[hybrid DFT (HSE06)] Ge₂Si₃Sn [Pm, monoclinic], point defect In_Si (site 5 of 6), substitution level 1/12: theoretical largest gap near EF = 0.302 eV, theoretical HOMO-LUMO gap = 0.000 eV
[DFT (r2SCAN)] Ge₄Sn [Cm, monoclinic]: N(E) within ~0.4 eV of EF = 0.033 states/eV per atom
[DFT (r2SCAN)] Ba₂P₂Sc [C2/c, monoclinic]: unit-cell parameter a = 9.678 Å, b lattice parameter = 13.06 Å, unit-cell edge length c = 6.580 Å
[DFT (r2SCAN)] As₆Ba₃Ir₃Ni₂Ru [F222, orthorhombic]: average volume per atom = 21.1 Å³/atom
[DFT-LDA] SrAg3Ga9 [P-1], neutral Ga vacancy (site 5 of 5), 26-atom cell: N(E) within ~0.4 eV of EF = 0.345 states/eV per atom
[DFT (PBEsol)] Fe₈Zn [I4/mmm, tetragonal]: N(E) within ~0.4 eV of EF = 1.014 states/eV per atom, spin polarization near the Fermi level = 5.78 %, max. atomic spin moment ms = 2.206 μB
[r2SCAN+D3(BJ)] MoNbS₈W₂ [Pmm2, orthorhombic], neutral point defect Nbᵢ, 24-site supercell (remark: doubtful: the cells may differ in a second way, such as a distortion that only some of them made, so their differences needn't come from the stated change): N(E) within ~0.4 eV of EF = 0.255 states/eV per atom
[DFT-LDA] Cd3HgS3Se [R3m], Al substituting for Hg, 1 in 4: theoretical largest gap near EF = 0.228 eV, theoretical HOMO-LUMO gap = 0.000 eV